Computed values

We ran transition-state theory on rev-vdW-DF2//r²SCAN+rVV10 on bis(cyclopentadienyl)dihydridomolybdenum adsorbed on TiN(111) terminated by a full O overlayer where the next N plane would sit, with one H per three O (supercell area of 0.93 nm²) (remark: not checked against measurements) and found that its Arrhenius parameter E_a of molecular desorption at 250 °C is 0.85 eV, its log10 of the first-order rate constant for molecular desorption in s⁻¹ at 150 °C is 7.4, its log10 of the first-order rate constant for molecular desorption in s⁻¹ at 250 °C is 9.3, its log10 of the first-order rate constant for molecular desorption in s⁻¹ at 350 °C is 10.6 and its log10 of the first-order rate constant for molecular desorption in s⁻¹ at 450 °C is 11.5.
We ran transition-state theory on rev-vdW-DF2//r²SCAN+rVV10 on MoO2Cl2 adsorbed on a full inhibitor layer of ethanol (bound by EtOH + OH* → C2H5O* + H2O; 4.5 per nm²), less one molecule per cell, on hydroxylated monoclinic ZrO2(-111), with 4.5 bridging OH per nm² (1.33 nm² cell) (remark: not checked against measurements; with estimated vibrations) and found that its Arrhenius parameter E_a of molecular desorption at 400 °C is 1.62 eV, its log10 of the first-order rate constant for molecular desorption in s⁻¹ at 250 °C is 3.0, its log10 of the first-order rate constant for molecular desorption in s⁻¹ at 400 °C is 6.5 and its log10 of the first-order rate constant for molecular desorption in s⁻¹ at 550 °C is 8.7.
We ran transition-state theory on optB88-vdW//r²SCAN+rVV10 on triisobutylaluminium adsorbed on amorphous SiO2 with 4.1 OH/nm² (supercell area of 1.45 nm²) (remark: not checked against measurements; one patch of a glass that a learned potential made; the slab has a lower form) and found that its Arrhenius parameter E_a of molecular desorption at 250 °C is 1.58 eV, its log10 of the first-order rate constant for molecular desorption in s⁻¹ at 150 °C is 0.6, its log10 of the first-order rate constant for molecular desorption in s⁻¹ at 250 °C is 4.2, its log10 of the first-order rate constant for molecular desorption in s⁻¹ at 350 °C is 6.7 and its log10 of the first-order rate constant for molecular desorption in s⁻¹ at 450 °C is 8.4.
When bis(cyclopentadienyl)ruthenium adsorbed on a full inhibitor layer of (dimethylamino)trimethylsilane (bound by SiMe3(NMe2) → SiC5H14N* + ½ H2; 1.9 per nm²) on clean ruthenium (0001) surface (supercell area of 1.57 nm²) is calculated with transition-state theory on r²SCAN+rVV10 (remark: not checked against measurements; with estimated vibrations), the Arrhenius parameter E_a of molecular desorption at 250 °C is 0.44 eV, the log10 of the prefactor of molecular desorption in s⁻¹ at 250 °C is 16.3, the log10 of the first-order rate constant for molecular desorption in s⁻¹ at 150 °C is 11.0, the log10 of the first-order rate constant for molecular desorption in s⁻¹ at 250 °C is 12.0 and the log10 of the first-order rate constant for molecular desorption in s⁻¹ at 350 °C is 12.7.